Computed values

compound, symmetry, method, ρλ perpendicular to the c-axis [10⁻¹⁶ Ω m²], (ρλ)_c [10⁻¹⁶ Ω m²], Poisson's ratio (Voigt–Reuss–Hill average), polycrystalline longitudinal sound velocity [km/s], S-wave velocity of the polycrystalline material [km/s], Θ_D (elastic) [K]
BaRu2AsP, "I4mm, tetragonal", DFT (PBEsol), 22.23, 29.64, 0.269, 4.639, 2.609, 318.7